DFT results

With DFT-HSE06, we obtain for a neutral Zn vacancy (2-fold site) in Zn3In2Ge3N8 in Cmm2 (32-atom cell, from the pure elements) (remark: doubtful: it includes the strain energy of another functional's geometry) a formation energy of 2.62 eV. Calculations on the Sb_Te defect in AlCuSeTe in Cc (1/8 substitution) with DFT-HSE06 yield a computed largest eigenvalue gap in the neighborhood of the Fermi level of 1.818 eV and a computed highest occupied to lowest unoccupied eigenvalue gap of 0.000 eV. Calculations on the (110) surface of FeCo2Al3 in P4/mmm (4.0 Å film) with GAM (remark: doubtful) yield a work function φ of 4.44 eV. With DFT-r2SCAN, we obtain for the Al_Ge defect in ZrSrGe2O7 in C2 (1/6 substitution) a net μ_spin per cell of 1 Bohr magnetons and a max. atomic spin moment ms of 0.665 Bohr magnetons.